At the r2SCAN on HSE06 geometries level, the F_O-C_O complex in corundum (alumina) (charge 0, spin 1/2, about C1 symmetry, nucleus: Al with 4 O at 1.82 to 2.08 Å and 1 C at 1.97 Å, 1.97 Å from the atom with the most spin) (remark: the isotropic part lacks core polarization) shows an a_iso(²⁷Al) of 66.4 MHz and a b(²⁷Al) = (A∥ − A_iso)/2 of 8.73 MHz.

According to r2SCAN on HSE06 geometries, the H_i-Ti_Al complex in wurtzite aluminum nitride [P63mc] (charge +1, spin 1/2, about Cs symmetry, nucleus: Al with 4 N at 1.89 to 1.90 Å, 3.2 Å from the atom with the most spin, mean of 2 alike) (remark: this charge is never the stable one; the isotropic part lacks core polarization) has an a_iso(²⁷Al) of 4.46 MHz and a b(²⁷Al) = (A∥ − A_iso)/2 of 0.69 MHz.

At the HSE06 level, the Cu_i-Al_Hf complex in m-hafnium oxide (charge +3, spin 1/2, about C1 symmetry, nucleus: Al with 6 O at 1.85 to 2.18 Å and 1 Cu at 2.53 Å, part of the defect, 2.96 Å from the atom with the most spin) (remark: the isotropic part lacks core polarization) shows an a_iso(²⁷Al) of -0.95 MHz and a b(²⁷Al) = (A∥ − A_iso)/2 of 0.55 MHz.

At the DD-PBE0 on HSE06 geometries level, Al on Zr's site next to interstitial H in monoclinic ZrO2 [P21/c] (charge -1, spin 1/2, about C1 symmetry, nucleus: Al with 6 O at 1.88 to 2.10 Å, part of the defect, 4.25 Å from the atom with the most spin) (remark: this charge is never the stable one; the isotropic part lacks core polarization) shows an a_iso(²⁷Al) of 0.30 MHz and a b(²⁷Al) = (A∥ − A_iso)/2 of 0.12 MHz.